Simulation summary

At the LAK on r2SCAN geometries level, an In atom (bonded to 4 O; 3.64 Å from the defect) at interstitial H (charge +1; as a hydroxyl; nearest metals Zn at 2.5 Å, Ga at 2.5 Å, In at 2.6 Å, In at 3.4 Å and In at 3.4 Å) in amorphous InGaZnO4 (remark: such values missed their lab check, which had only other elements; a learned potential made the glass) shows a ¹¹⁵In nuclear quadrupole coupling constant (C_Q) of 191 MHz.